First-principles data

compound & space group & system & theory & remark & result \\
\hline
IrRhP4 & Pc & - & HSE & - & ρ$_{calc}$ 7.790 g/cm^3; average nearest-neighbor distance ⟨d$_{NN}$⟩ 2.240 Å; lattice parameter a 5.723 Å; b lattice parameter 5.779 Å; cell parameter along the c axis 5.826 Å; interaxial angle β in the conventional cell 112.0 ° \\
LaIn & - & film with its surfaces parallel to the (110) planes, t ≈ 14 Å, outermost In atoms replaced with Ga & AM05 & - & average DOS within approximately ±0.2 eV of the Fermi level 0.886 states/eV per atom \\
Au3Al2 & R-3m & (0001) surface, 10.3 Å film & r²SCAN & - & average nearest-neighbor distance ⟨d$_{NN}$⟩ 2.607 Å; extent of the slab's atomic coordinates along the surface normal 7.734 Å; shortest interatomic distance d$_{min}$ 2.590 Å \\
RuIr & I4$_1$/amd & - & GGA-PBEsol & - & cell volume per atom 13.7 Å³/atom \\
W2Sn2Te3S5 & P1 & - & r2SCAN+rVV10 & doubtful: the cells may differ in a second way, such as a distortion that only some of them made, so their differences needn't come from the stated change & bulk modulus B 30 GPa \\
CaRuO$_4$ & I4$_1$/amd & Ir substitutional on Ru, 1/8 substitution & GGA-PBEsol & - & calculated widest DOS gap near the Fermi level E$_F$ 0.324 eV; calculated energy separation between the highest filled and lowest empty states 0.324 eV \\
SrCrF4 & I4/mcm & - & LDA+U & - & largest local magnetic moment (spin contribution) 3.809 Bohr magnetons \\
Ti$_2$NbC$_2$N & I4mm & (110) surface, d$_{slab}$ = 13.0 Å & vdW-DF3-opt2 & doubtful: it includes the strain energy of another functional's geometry & surface energy γ 1.78 J m-2 \\